Calculated properties

a Si dangling bond (backed by three O) near the interface of SiO2 on Si(110) (model 2), 3.5 Å into the amorphous SiO2 from interface 1 by r2SCAN meta-GGA (remark: one site in one model; not converged with the cell's size; the same calculation in HSE06 missed its lab check) -> (+1/0) charge transition level above the Si VBM 0.38 eV